Calculated properties

When NbRhSb (space group #216) is calculated with optPBE-vdW, the density of states within about 0.2 eV of the Fermi level is 1.514 states/eV per atom and the mean Fermi velocity is 1.928 10⁵ m/s.
When SnGeSi (space group P-3m1) is calculated with WC, the density of states within about 0.2 eV of the Fermi level is 0.050 states/eV per atom.
When BaLaO4Ru (space group #107) is calculated with DFT (PBEsol), the density of states within about 0.2 eV of the Fermi level is 0.476 states/eV per atom, the spin polarisation near the Fermi level is -20.97 % and the largest spin moment on one atom is 0.274 μB.
We ran TPSS on ordered Zr1.5Ti0.5N (space group #38) and found that its density of states within about 0.2 eV of the Fermi level is 0.511 states/eV per atom.
We ran DFT (PBEsol) on bismuth oxytelluride (space group #139) (ε_[001] = +2%, uniaxial) and found that its density of states within about 0.2 eV of the Fermi level is 0.068 states/eV per atom, its energy relative to the unstrained cell is 1.960 meV/atom and its uniaxial stress, positive in tension is 1.575 GPa.
When IrCu2 (space group P-3m1) is calculated with DFT (LDA), the density of states within about 0.2 eV of the Fermi level is 0.706 states/eV per atom and the mean Fermi velocity is 4.215 10⁵ m/s.
We ran DFT (LDA) on Ba2NaSr (space group #47) and found that its density of states within about 0.2 eV of the Fermi level is 1.145 states/eV per atom and its mean Fermi velocity is 2.937 10⁵ m/s.
We ran DFT (PBEsol) on HfMo (space group #227) and found that its density of states within about 0.2 eV of the Fermi level is 1.207 states/eV per atom and its mean Fermi velocity is 5.198 10⁵ m/s.